Simulation summary

Task: estimate the HSE06 result for Sb-site Re (Re_{Sb}) in antimonselite (antimony selenide) (4c Wyckoff site, 5 Se neighbors, mean distance 2.84 Å) (remark: this charge state isn't settled).
Answer: d_min(Re–Se), q = 0 2.40 Å, Re displacement from the ideal lattice site, charge state 0 0.28 Å, d_min(Re–Se), q = -1 2.40 Å and Re displacement from the ideal lattice site, charge state -1 0.26 Å